DFT results

FeNbV in Imma, biaxially strained by +2.4% in the (010) plane | DFT-PBEsol (remark: without LO-TO splitting) | ω_max(Γ) 367 cm⁻¹
Cd5S3Te2 in I-4m2, -1.5% uniaxial strain along [001] | DFT-r2SCAN (remark: without LO-TO splitting) | ω_max(Γ) 267 cm⁻¹
AlLuMgO4 in Imma | DFT-HSE06 (remark: without LO-TO splitting) | ω_max(Γ) 679 cm⁻¹
ZnSiO3 in R3c | PET-OMAD-S+D3(BJ) (machine-learned potential) (remark: without LO-TO splitting) | ω_max(Γ) 838 cm⁻¹